When the nearest metal to an H on metal at interstitial H (charge -1) in amorphous indium-zinc oxide (1:3 In:Zn) is calculated with r2SCAN ΔSCF (remark: not checked against measurements; a learned potential made the glass; some sites may ionize in a larger cell; some sites aren't minima in HSE06; some sites include a lasting rearrangement of the glass; most sites probably have a lower form), the 1σ spread of the Zn 2p core-level binding-energy shift over 26 sites where that atom is Zn is 0.25 eV.